DFT results

Calculations on Y3ONS2 (C2/m) with r²SCAN shifted to the HSE06 gap yield a photon energy at which the direct absorption coefficient reaches 1 μm⁻¹ of 3.76 eV, a calculated onset–gap separation (E_onset − E_gap) of 0.53 eV, a photon energy at which the direct absorption coefficient reaches 10 μm⁻¹ of 4.08 eV, an optical absorption coefficient for vertical transitions at a wavelength of 589 nm of 0.00 per μm and an ideal solar cell efficiency for a 0.5 μm thick absorber with direct absorption only of 0.6 %.

Calculations on SrLa2Ni4Ga2 (C2/m) with DFT-r2SCAN yield an elastic stiffness constant C44 of 34.8 GPa, an elastic stiffness constant C55 of 24.9 GPa, an elastic stiffness constant C66 of 14.3 GPa, an elastic stiffness constant C15 of -8.0 GPa, an elastic stiffness constant C25 of 0.4 GPa and an elastic stiffness constant C35 of 14.0 GPa.

With r²SCAN+rVV10 shifted to the HSE06 gap, we obtain for Tl2TeO2F4 (C2/m, No. 12) a RI (long-wavelength limit) of 1.89, an optical dielectric constant of 3.58, a real part of the complex refractive index at 589 nm of 1.94, a static electronic birefringence of 0.106, a 589 nm birefringence of 0.116 and an Abbe number of 25.

Calculations on Na2PbCeSe4 (P2/m, No. 10) with r²SCAN+rVV10 shifted to the HSE06 gap yield a real part of the refractive index at 589 nm with the electric field 31° off the a axis of 2.82, a 589 nm refractive index for polarization 12° off the c-axis of 3.07 and an index of refraction for b-polarized light (589 nm) of 3.26.